Crystal; Symmetry; Theory; Result
tetragonal CaMg30CoO32; P4/mmm; r2SCAN+U; "average Bader charge of Ca 1.47 e; average Bader charge of Mg 1.74 e; average Bader charge of Co 1.32 e; average Bader charge of O -1.72 e"
monoclinic LaSnF7; P21/c; r2SCAN; "average Bader charge of La 2.44 e; average Bader charge of Sn 2.87 e; average Bader charge of F -0.76 e"
Ca2Pt2Si3; Cmcm; r2SCAN; "average Bader charge of Ca 1.37 e; average Bader charge of Pt -1.22 e; average Bader charge of Si -0.10 e"
tetragonal Cr2Al; I4/mmm; r2SCAN; "average Bader charge of Cr -0.22 e; average Bader charge of Al 0.44 e"
Mg4TiPt5; P4/mmm; r2SCAN; "average Bader charge of Mg 1.62 e; average Bader charge of Ti 1.52 e; average Bader charge of Pt -1.60 e"
monoclinic Ca2FeRhO6; P21/c; r2SCAN+U; "average Bader charge of Ca 1.61 e; average Bader charge of Fe 1.92 e; average Bader charge of Rh 1.79 e; average Bader charge of O -1.15 e"
α-GdB3O6; -; r2SCAN; "average Bader charge of Gd 2.30 e; average Bader charge of B 2.44 e; average Bader charge of O -1.60 e"
monoclinic In6SnTe10; C2; r2SCAN+rVV10; "average Bader charge of In 0.80 e; average Bader charge of Sn 0.70 e; average Bader charge of Te -0.55 e"
monoclinic GaSnS3; P21; r2SCAN+rVV10; "average Bader charge of Ga 1.30 e; average Bader charge of Sn 1.36 e; average Bader charge of S -0.88 e"
BaIr2GaP; I4mm; r2SCAN; "average Bader charge of Ba 1.31 e; average Bader charge of Ir -0.62 e; average Bader charge of Ga 0.16 e; average Bader charge of P -0.24 e"
triclinic C18H14Cl4CuN4O10; P-1; r2SCAN+rVV10; "average Bader charge of Cu 1.30 e; average Bader charge of C 0.63 e; average Bader charge of O -1.20 e; average Bader charge of N -1.36 e; average Bader charge of H 0.42 e; average Bader charge of Cl -0.25 e"
hexagonal TiPt3; P63/mmc; r2SCAN; "average Bader charge of Ti 1.70 e; average Bader charge of Pt -0.57 e"
delta′-LiAl3; Pm-3m; r2SCAN; "average Bader charge of Li 0.85 e; average Bader charge of Al -0.28 e"
hexagonal La6ZnSn2; P-62m; r2SCAN; "average Bader charge of La 0.91 e; average Bader charge of Zn -1.56 e; average Bader charge of Sn -1.94 e"
tetragonal Mn2FeAlC; P4/mmm; r2SCAN; "average Bader charge of Mn 0.43 e; average Bader charge of Fe 0.17 e; average Bader charge of Al 0.57 e; average Bader charge of C -1.61 e"
monoclinic Co7Ir3; C2/m; r2SCAN; "average Bader charge of Co 0.32 e; average Bader charge of Ir -0.74 e"
tetragonal CaPdAuGe; P4/nmm; r2SCAN; "average Bader charge of Ca 1.43 e; average Bader charge of Pd -0.54 e; average Bader charge of Au -0.83 e; average Bader charge of Ge -0.07 e"
tetragonal MgGa2Sn; P4/mmm; r2SCAN; "average Bader charge of Mg 1.55 e; average Bader charge of Ga -0.50 e; average Bader charge of Sn -0.54 e"
rhombohedral LaCo3; R-3m; r2SCAN; "average Bader charge of La 1.39 e; average Bader charge of Co -0.46 e"
hexagonal YNiP; P-6m2; r2SCAN; "average Bader charge of Y 1.78 e; average Bader charge of Ni -0.53 e; average Bader charge of P -1.25 e"
rhombohedral EuAg4Sb2; R-3m; r2SCAN; "average Bader charge of Eu 1.34 e; average Bader charge of Ag -0.04 e; average Bader charge of Sb -0.59 e"
tetragonal La2CuIn; P4/mmm; r2SCAN; "average Bader charge of La 1.17 e; average Bader charge of Cu -1.22 e; average Bader charge of In -1.13 e"
triclinic C20H24BrNO3; P1; r2SCAN+rVV10; "average Bader charge of C 0.20 e; average Bader charge of H 0.03 e; average Bader charge of O -1.18 e; average Bader charge of N -1.24 e; average Bader charge of Br -0.08 e"
AmAsO4; I41/a; r2SCAN; "average Bader charge of Am 2.24 e; average Bader charge of As 2.85 e; average Bader charge of O -1.27 e"
trigonal Ti2Nb3Mo4; P-3m1; r2SCAN; "average Bader charge of Ti 1.15 e; average Bader charge of Nb 0.30 e; average Bader charge of Mo -0.80 e"
cubic Sc12MgNi6; Im-3; r2SCAN; "average Bader charge of Sc 1.17 e; average Bader charge of Mg -1.70 e; average Bader charge of Ni -1.94 e"
monoclinic Sc8RhAg2; C2/m; r2SCAN; "average Bader charge of Sc 1.23 e; average Bader charge of Rh -3.82 e; average Bader charge of Ag -3.02 e"
triclinic C11H20Cl3GaN2; P-1; r2SCAN+rVV10; "average Bader charge of N -1.31 e; average Bader charge of H 0.03 e; average Bader charge of Ga 1.59 e; average Bader charge of C 0.21 e; average Bader charge of Cl -0.64 e"
rhombohedral Hf2Zn2C; R-3m; r2SCAN; "average Bader charge of Hf 1.54 e; average Bader charge of Zn -0.44 e; average Bader charge of C -2.21 e"
tetragonal Cr5MnSi2; P-4m2; r2SCAN; "average Bader charge of Cr 0.35 e; average Bader charge of Mn 0.04 e; average Bader charge of Si -0.89 e"
monoclinic Cd2(AsO4)F; C2/c; r2SCAN; "average Bader charge of Cd 1.44 e; average Bader charge of As 2.84 e; average Bader charge of O -1.24 e; average Bader charge of F -0.78 e"
rhombohedral Zr2InN; R-3m; r2SCAN; "average Bader charge of Zr 1.48 e; average Bader charge of In -0.98 e; average Bader charge of N -1.98 e"